Calculated properties

DFT (r2SCAN) predicts that Ge on C's site next to N on C's site in C [Fd-3m] (charge -1, Cs symmetry) has a mean separation of the defect's nitrogen atom from 2 neighbouring carbon atoms of 1.374 Å and a net integrated spin magnetization of 0 Bohr magnetons.